Computed values

oxidation of the Si-Si bond of cluster-model silicon, SiF3-SiF3, by H2O2 in water, reactants plus 3 explicit H2O, etchant conc. 1 M, multistep oxidative route
functional: r²SCAN-D4/SMD//B3LYP-D4
remark: this method missed its lab check; the change with temperature is unreliable
log10 of the reaction rate per bond in 1/s from the Eyring equation at 80 °C with 1 M etchant: 9.7

aqueous-phase H3PO4 attack cleaving the Ti–N linkage of the Ti(OH)3-NH2 cluster representing an oxidized titanium nitride surface, 1 M etchant, 3 more waters treated explicitly, bond from the metal to the incoming group forms first
functional: ωB97M-V/C-PCM//B3LYP-D4
remark: this method missed its lab check; the change with temperature is unreliable; the metal has fewer neighbors than in many solids, so may react far more easily than its film; the metal may hold too few waters; ωB97M-V's barriers on metals are below measured ones
log10 of the reaction rate per bond in 1/s from the Eyring equation at 80 °C with 1 M etchant: 5.5
log10 of the reaction rate per bond in 1/s from the Eyring equation at 160 °C with 1 M etchant: 7.1

reaction of H3O⁺(aq) with the SiO2 model cluster Si(OH)2F-OSi(OH)3 that hydrolyzes the Si–O bond, 1 extra explicit H2O, 1 M etchant, associative mechanism
functional: ωB97M-V/C-PCM//B3LYP-D4
remark: this method missed its lab check; the change with temperature is unreliable; with so few waters the barrier may be far off
log10 of the reaction rate per bond in 1/s from the Eyring equation at 80 °C with 1 M etchant: -1.5
log10 of the reaction rate per bond in 1/s from the Eyring equation at 160 °C with 1 M etchant: -0.6

breaking of the Mo-O bond in a cluster model of MoO3, MoO2(OH)-OMoO2OH, on reaction with OH⁻ in the aqueous phase, with 1 more explicit water and 1 M etchant, by hydrolysis
functional: ωB97M-V/C-PCM//B3LYP-D4
remark: this method missed its lab check; the change with temperature is unreliable; the metal has fewer neighbors than in many solids, so may react far more easily than its film; the metal may hold too few waters; with so few waters the barrier may be far off; ωB97M-V's barriers on metals are below measured ones; forms with a further bridge, which can be much lower, were left out
log10 of the reaction rate per bond in 1/s from the Eyring equation at 80 °C with 1 M etchant: 12.9

reaction of H3O⁺(aq) with the GeO2 model cluster Ge(OH)3-OGe(OH)3 that hydrolyzes the Ge–O bond, 6 added explicit waters, c(etchant) = 1 mol/L, along the associative path
functional: PBE0-D3(BJ)/SMD//B3LYP-D4
remark: this method missed its lab check; the change with temperature is unreliable; probably too high, as the hydronium must stay beside the bond
log10 of the reaction rate per bond in 1/s from the Eyring equation at 80 °C with 1 M etchant: 4.8
log10 of the reaction rate per bond in 1/s from the Eyring equation at 160 °C with 1 M etchant: 4.0

reaction of H3O⁺(aq) with the SiGe model cluster Ge(OH)3-SiH3 that hydrolyzes the Ge–Si bond, 3 extra explicit H2O, [etchant] = 1 M, dissociative mechanism
functional: PBE0-D3(BJ)/SMD//B3LYP-D4
remark: this method missed its lab check; the change with temperature is unreliable; probably too high, as the hydronium must stay beside the bond; ωB97M-V's barriers for Ge and SiGe are far above those from measured etch rates
log10 of the reaction rate per bond in 1/s from the Eyring equation at 80 °C with 1 M etchant: -21.4
log10 of the reaction rate per bond in 1/s from the Eyring equation at 160 °C with 1 M etchant: -16.9

NH3-mediated hydrolytic Ge–Ge scission of GeH(GeH3)(OH)-GeH3, a cluster model for germanium, in water, 3 added explicit waters, c(etchant) = 1 mol/L, along the associative path
functional: LC-ωPBE-D3(BJ)/SMD//B3LYP-D4
remark: this method missed its lab check; the change with temperature is unreliable; ωB97M-V's barriers for Ge and SiGe are far above those from measured etch rates
log10 of the reaction rate per bond in 1/s from the Eyring equation at 80 °C with 1 M etchant: -6.3

NH3-mediated hydrolytic Ge–Ge scission of GeH(OH)2-GeH3, a cluster model for germanium, in water, 3 added explicit waters, c(etchant) = 1 mol/L, along the associative path
functional: r²SCAN-D4/SMD//B3LYP-D4
remark: this method missed its lab check; the change with temperature is unreliable; ωB97M-V's barriers for Ge and SiGe are far above those from measured etch rates
log10 of the reaction rate per bond in 1/s from the Eyring equation at 80 °C with 1 M etchant: -2.5

aqueous Si-Ge scission with HF as the etching species (Si(GeH3)(OH)2-GeH3 cluster for SiGe), no further explicit waters, etchant at 1 mol/L, direct path with no adduct
functional: PBE0-D3(BJ)/SMD//B3LYP-D4
remark: this method missed its lab check; the change with temperature is unreliable; ωB97M-V's barriers for Ge and SiGe are far above those from measured etch rates
log10 of the reaction rate per bond in 1/s from the Eyring equation at 80 °C with 1 M etchant: -10.7

reaction of H3O⁺(aq) with the SiO2 model cluster Si(OSiH3)F2-OSiH3 that hydrolyzes the Si–O bond, 6 added explicit waters, c(etchant) = 1 mol/L, along the associative path
functional: r²SCAN-D4/SMD//B3LYP-D4
remark: this method missed its lab check; the change with temperature is unreliable; probably too high, as the hydronium must stay beside the bond
log10 of the reaction rate per bond in 1/s from the Eyring equation at 80 °C with 1 M etchant: 2.8
log10 of the reaction rate per bond in 1/s from the Eyring equation at 160 °C with 1 M etchant: 2.7

reaction in water of the OH⁻ anion with the silicon nitride model compound SiF3-NHSiH3 to break the Si–N bond, 2 added explicit waters, c(etchant) = 1 mol/L, along the associative path
functional: r²SCAN-D4/SMD//B3LYP-D4
remark: this method missed its lab check; the change with temperature is unreliable; ωB97M-V's Si-N barriers are far below those from measured etch rates
log10 of the reaction rate per bond in 1/s from the Eyring equation at 80 °C with 1 M etchant: 5.5

aqueous cleavage of the Ge-Ge bond of GeH-Ge at a corner of a ten-atom cage cut from germanium and capped with H, as on a (111) face (a cluster model of germanium) by water, direct mechanism in pure water, no adduct, 3 extra explicit H2O
functional: LC-ωPBE-D3(BJ)/SMD//B3LYP-D4
remark: this method missed its lab check; the change with temperature is unreliable; rough, as its top isn't a saddle; ωB97M-V's barriers for Ge and SiGe are far above those from measured etch rates
log10 of the Eyring rate constant per bond (s⁻¹) in pure water at 80 °C: -16.0
log10 of the Eyring rate constant per bond (s⁻¹) in pure water at 160 °C: -12.1